DFT (r2SCAN) predicts that TiTaPb [P4/nmm] has an average volume per atom of 22.0 Å³ per atom.